Computed values

orthorhombic CoAsS (space group Pmn2_1), (0 1 0) face, 18.1 Å film
functional: HSE
DOS within ~0.2 eV of E_F: 0.082 states/eV per atom

tetragonal Pd2HoSi2 (space group I4/mmm), (1 0 0) face, 4.1 Å film
functional: r²SCAN
remark: doubtful: the cell isn't fully relaxed
DOS within ~0.2 eV of E_F: 1.131 states/eV per atom
spin polarization around the Fermi energy: -39.64 %
maximum site-projected spin moment: 3.534 μB

Ni2AsSe2 (space group P63/mmc), sheet, 2 layers
functional: SCAN+rVV10
DOS within ~0.2 eV of E_F: 0.468 states/eV per atom

rhombohedral La3P2 (space group R-3m), (11-20) face, 8.3 Å film
functional: HSE
DOS within ~0.2 eV of E_F: 0.567 states/eV per atom

tetragonal ZnPd2V (space group P4/mmm)
functional: HSE
DOS within ~0.2 eV of E_F: 0.451 states/eV per atom
mean Fermi speed: 5.204 10⁵ m/s

Fe2Pt3Ni (space group P4/mmm), (110) surface, 7.6 Å film
functional: HSE
remark: doubtful: the run may have ended in a false, metastable or unconverged electronic or spin state
DOS within ~0.2 eV of E_F: 0.326 states/eV per atom
spin polarization around the Fermi energy: -30.66 %
maximum site-projected spin moment: 3.642 μB

rhombohedral VZr3Te8 (space group R-3m), 2D form, 1 layer
functional: r2SCAN+D3(BJ)
DOS within ~0.2 eV of E_F: 0.391 states/eV per atom

monoclinic Ga2Au4Y3 (space group C2/m), (0 1 0) face, 4.5 Å film
functional: r²SCAN
DOS within ~0.2 eV of E_F: 0.798 states/eV per atom

hexagonal Cu2Ti (space group P6/mmm), (10-10) face, 3.6 Å film
functional: optB86b-vdW
DOS within ~0.2 eV of E_F: 1.340 states/eV per atom

RhY2Si2, thin (100)-oriented layer, about 13 Å thick (on the ordered crystal's own axes), with Lu for the outermost Y
functional: AM05
DOS within ~0.2 eV of E_F: 0.648 states/eV per atom

tetragonal RhNb8 (space group I4/mmm), (1 1 0) face, 20.5 Å film
functional: r2SCAN+rVV10
DOS within ~0.2 eV of E_F: 0.870 states/eV per atom

monoclinic Ni3Pt (space group C2/m), (0 1 0) face, 3.9 Å film
functional: HSE
remark: doubtful: the cells may be in different spin or electronic states, so their differences needn't come from the stated change
DOS within ~0.2 eV of E_F: 0.230 states/eV per atom
spin polarization around the Fermi energy: 13.08 %
maximum site-projected spin moment: 1.286 μB